First-principles data

With G0W0@ωB97X-D3(BJ)//ωB97X-D3(BJ), we obtain for gaseous InH3(AsH3) (name: (arsine)trihydridoindium) (remark: not checked against measurements) an ionization energy of occupied level 2, counted from the highest, degenerate levels grouped of 10.9 eV, an ionization energy of occupied level 3, counted from the highest, degenerate levels grouped of 14.3 eV, an ionization energy of occupied level 4, counted from the highest, degenerate levels grouped of 14.4 eV, an ionization energy of occupied level 5, counted from the highest, degenerate levels grouped of 21.9 eV and an ionization energy of occupied level 6, counted from the highest, degenerate levels grouped of 23.7 eV.
Calculations on gaseous InF2Cl (name: chlorodifluoroindium) with G0W0@ωB97X-D3(BJ)//ωB97X-D3(BJ) (remark: not checked against measurements) yield an ionization energy of occupied level 2, counted from the highest, degenerate levels grouped of 12.8 eV, an ionization energy of occupied level 3, counted from the highest, degenerate levels grouped of 13.6 eV, an ionization energy of occupied level 4, counted from the highest, degenerate levels grouped of 14.3 eV, an ionization energy of occupied level 5, counted from the highest, degenerate levels grouped of 14.8 eV, an ionization energy of occupied level 6, counted from the highest, degenerate levels grouped of 14.8 eV and an ionization energy of occupied level 7, counted from the highest, degenerate levels grouped of 16.5 eV.
Calculations on gaseous SnH2(NHMe2) (name: (dimethylamine)dihydridotin) with G0W0@ωB97X-D3(BJ)//ωB97X-D3(BJ) (remark: not checked against measurements) yield an ionization energy of occupied level 2, counted from the highest, degenerate levels grouped of 9.9 eV, an ionization energy of occupied level 3, counted from the highest, degenerate levels grouped of 11.0 eV, an ionization energy of occupied level 4, counted from the highest, degenerate levels grouped of 14.2 eV, an ionization energy of occupied level 5, counted from the highest, degenerate levels grouped of 14.6 eV, an ionization energy of occupied level 6, counted from the highest, degenerate levels grouped of 15.0 eV and an ionization energy of occupied level 7, counted from the highest, degenerate levels grouped of 16.3 eV.
Calculations on gaseous ZnH(OEt) (name: ethoxohydridozinc) with G0W0@ωB97X-D3(BJ)//ωB97X-D3(BJ) (remark: not checked against measurements) yield an ionization energy of occupied level 2, counted from the highest, degenerate levels grouped of 10.2 eV, an ionization energy of occupied level 3, counted from the highest, degenerate levels grouped of 12.0 eV, an ionization energy of occupied level 4, counted from the highest, degenerate levels grouped of 13.4 eV, an ionization energy of occupied level 5, counted from the highest, degenerate levels grouped of 13.4 eV, an ionization energy of occupied level 6, counted from the highest, degenerate levels grouped of 14.2 eV and an ionization energy of occupied level 7, counted from the highest, degenerate levels grouped of 15.2 eV.
With G0W0@ωB97X-D3(BJ)//ωB97X-D3(BJ), we obtain for gaseous Sn(OH)4 (name: tetrahydroxotin) (remark: not checked against measurements) an ionization energy of occupied level 2, counted from the highest, degenerate levels grouped of 12.4 eV, an ionization energy of occupied level 3, counted from the highest, degenerate levels grouped of 13.1 eV, an ionization energy of occupied level 4, counted from the highest, degenerate levels grouped of 13.4 eV, an ionization energy of occupied level 5, counted from the highest, degenerate levels grouped of 14.2 eV, an ionization energy of occupied level 6, counted from the highest, degenerate levels grouped of 17.0 eV and an ionization energy of occupied level 7, counted from the highest, degenerate levels grouped of 18.8 eV.
With G0W0@ωB97X-D3(BJ)//ωB97X-D3(BJ), we obtain for gaseous GaF2(OH) (name: difluoro(hydroxo)gallium) (remark: not checked against measurements) an ionization energy of occupied level 2, counted from the highest, degenerate levels grouped of 13.6 eV, an ionization energy of occupied level 3, counted from the highest, degenerate levels grouped of 14.8 eV, an ionization energy of occupied level 4, counted from the highest, degenerate levels grouped of 15.3 eV, an ionization energy of occupied level 5, counted from the highest, degenerate levels grouped of 15.8 eV, an ionization energy of occupied level 6, counted from the highest, degenerate levels grouped of 16.9 eV and an ionization energy of occupied level 7, counted from the highest, degenerate levels grouped of 18.4 eV.